Simulation summary

| Formula | Symmetry | Case | Method | Remark | Result |
|---|---|---|---|---|---|
| Hf2PdRu | #225 | - | PET-OMat-S (machine-learned potential) | - | bulk modulus 171 GPa |
| BiClHg3I2 | #6 | - | PBEsol | - | formation enthalpy -0.32 eV per atom |
| HfO4Zr | #31 | - | PBEsol | - | formation enthalpy -3.47 eV per atom |
| HfMnSb2 | #164 | - | HSE06 | - | net spin moment 1.15 μ_B/atom |
| BiSb3Se4Te2 | #6 | - | HSE06+D3(BJ) | - | CBM effective mass 0.11 m0 |
| CuInSe3Sr | #11 | - | r²SCAN+D3(BJ) | - | volume 24.1 Å^3/atom |
| Al3AsInSb3 | #8 | at 3 GPa | PBEsol | without LO-TO splitting | highest Γ-point phonon frequency 370 cm⁻¹ |
| InGaAlVAs4 | Pm | - | r2SCAN | - | volume 24.4 Å^3/atom |
| Mg2STe | P3m1 | +0.75% biaxial strain in the (0001) plane | HSE06 | - | theoretical VBM–CBM gap 2.41 eV |
| Cu2Te3Zr | #12 | at 2 GPa | MACE-MPA-0 (machine-learned potential) | - | lowest zone-centre optic mode frequency (negative when imaginary) 41.88 cm⁻¹ |
| F6PbZn | #148 | - | MACE-MPA-0 (machine-learned potential) | without LO-TO splitting | highest Γ-point phonon frequency 499 cm⁻¹ |
| BCo | #194 | - | LDA | - | average DOS within approximately ±0.2 eV of the Fermi level 0.187 states/eV per atom; mean Fermi velocity ⟨vF⟩ 5.535 10⁵ m/s |